[r2SCAN-L] tetragonal CdPb₄S₃Se₂ [I4mm]: formation enthalpy = -0.67 eV per atom
[MACE-MPA-0 (machine-learned potential)] cubic Mo₇Nb [Im-3m]: formation enthalpy = -0.05 eV per atom
[SevenNet-l3i5 (machine-learned potential)] monoclinic Cd₄BeSe₂Te₃ [Cm]: formation enthalpy = -0.51 eV per atom
[r²SCAN] monoclinic mercury(II) metavanadate (HgV₂O₆) [C2/m]: formation enthalpy = -2.05 eV per atom